Computed values

1. Mo(NH3)Cl* → Mo(NH2)Cl* + H* on the Mo/N-terminated β-Mo2N(001) surface: r2SCAN+rVV10//rev-vdW-DF2 (remark: the same calculation in rev-vdW-DF2 missed its lab check) activation energy from the adsorbed reactant 0.80 eV
2. Cl⁻ production by DEA to gas-phase TiCl(OH)3 with Ti(OH)3 as the neutral fragment: PBE0-D3(BJ)//ωB97X-D3(BJ) (remark: not checked against measurements) 0 K thermochemical limit for the reaction 0.67 eV
3. alpha-quartz SiO2, Hg_Si, total spin moment of 1 μB in the -1 charge state and 0 μB in the -2 charge state, with a metastable structure in the -2 charge state: HSE06 (remark: such energies were too low in their lab check) classical (Franck-Condon) emission energy for radiative electron capture at charge -1 2.99 eV, vertical electron photoionization energy of the defect in charge state -2 4.77 eV, classical (Franck-Condon) emission energy for radiative hole capture at charge -2 3.05 eV, vertical optical transition energy for hole ionization at q = -1 4.83 eV
4. gaseous AsCl2(NHtBu), name: (tert-butylamino)dichloroarsine: ωB97M-V//ωB97X-D3(BJ) N 2p weight in the hole orbital created by vertical ionization 66 %, Cl 3p weight in the hole orbital created by vertical ionization 14 %, C 2p weight in the hole orbital created by vertical ionization 12 %, RMS radius of the orbital vacated by vertical ionization 1.8 Å